With Boltzmann equation in r2SCAN+rVV10, we obtain for ordered ZnSnSb$_{0.5}$As$_{1.5}$ in #5 a Wigner coherence term as a fraction of the total lattice thermal conductivity at 300 K (r2SCAN, Boltzmann transport) of 0.82 %, a max-to-min anisotropy ratio of the phonon thermal conductivity at 300 K from r²SCAN BTE calculations of 1.08, a smallest principal value of the lattice thermal conductivity tensor at 300 K from the Boltzmann transport equation with r²SCAN of 12.46 W m⁻¹ K⁻¹, a ⟨Γ/ω⟩ (phonon BTE, r2SCAN, 300 K) of 1.04 % and an average lattice thermal conductivity at 300 K (r2SCAN+rVV10) of 13.0 W m⁻¹ K⁻¹.
Calculations on AgAl3As2Se2 in P-4m2 with PBEsol, with HSE06's band energies yield an electron weighted mobility μ$_{w}$ (mobility × DOS mass^(3/2)) of 60 cm2/V·s, a product of the hole mobility and the 3/2 power of the relative DOS effective mass of 45 cm2/V·s, an ab-plane hole mobility μ$_{h}$ for tetragonal, trigonal or hexagonal symmetry of 63 cm2/V·s, a mobility of electrons along the unique axis c of a uniaxial crystal of 790 cm2/V·s and an ambipolar carrier mobility of 111 cm2/V·s.
With hybrid DFT (HSE06), we obtain for α-NaFeO2-type HfSrN$_{2}$ a lattice thermal conductivity κ$_{a}$ at 300 K (Boltzmann transport, HSE06 hybrid functional) of 8.73 W m⁻¹ K⁻¹, a κ$_{ph}$,b (300 K, HSE06 BTE) of 8.73 W m⁻¹ K⁻¹, a c-axis lattice thermal conductivity at 300 K from the Boltzmann transport equation with HSE06 of 6.22 W m⁻¹ K⁻¹, a phonon mean free path at 50% cumulative lattice thermal conductivity at 300 K (BTE, HSE06) of 11.3 nm, a directionally averaged lattice thermal conductivity κ$_{L}$ of the isotopically pure crystal at 300 K from the HSE06 phonon BTE of 7.93 W m⁻¹ K⁻¹ and a fraction of the scattering of heat-carrying phonons arising from four-phonon (4ph) processes in an HSE06 Boltzmann transport calculation at 300 K of 13.0 %.
With DFT (r2SCAN), we obtain for La5Pb3P in P63/mcm an E$_{form}$ of -1.07 eV atom⁻¹.
Calculations on Cr$_{2}$CdTe$_{4}$ in #227 with DFT (r2SCAN) yield a ρ$_{calc}$ of 6.07 g cm⁻³, an energy above the lowest-energy combination of other phases of -2 meV per atom and a crystal binding energy relative to isolated atoms of 2.94 eV atom⁻¹.
Calculations on the (1 1 $\bar{1}$) face of In$_{2}$Zn$_{3}$Te$_{6}$ in #5 with r2SCAN+rVV10 yield an E$_{surf}$ of 0.50 J/m².
Calculations on FeCoSi2 in P21 with DFT (r2SCAN) yield a light transmittance τ$_{v}$ of a layer of thickness 10 nm under daylight illumination of 26 %, a negative of the ratio of the real to the imaginary part of the permittivity at 633 nm of 0.00, an optical reflectance for 633 nm light of 43 %, a reflectance difference between polarizations at 633 nm of 2 points, a ⟨ε$_{2}$^inter⟩ (λ = 800–2500 nm) of 20.0 and a spectrally averaged (700–1350 nm) volume-normalised absorption of a small nanosphere in water of 4.0 μm² per μm³.
Calculations on TiTe$_{5}$ in #63 with DFT (r2SCAN) yield a second-highest principal plasma energy divided by the highest of 0.97, a fraction of incident solar radiation absorbed by a flat surface of 49 %, a light transmittance τ$_{v}$ of a layer of thickness 10 nm under daylight illumination of 31 %, a negative of the ratio of the real to the imaginary part of the permittivity at 633 nm of 0.00, an optical reflectance for 633 nm light of 46 % and a reflectance difference between polarizations at 633 nm of 24 points.